Q: What does HSE06 on r²SCAN geometries give for an O atom (bonded to 1 In and 2 Ga; to 1 In, 2 Ga and 1 Zn without the defect; 2.86 Å from the defect) at interstitial H (charge +1; as a hydroxyl; nearest metals Ga at 2.3 Å, Zn at 2.6 Å, In at 2.8 Å, In at 2.9 Å and In at 3.0 Å) in amorphous InGaZnO$_{4}$ (remark: such values missed their lab check; a learned potential made the glass; includes a lasting rearrangement of the glass)?
A: The quadrupole coupling C_Q of ¹⁷O is 4.56 MHz.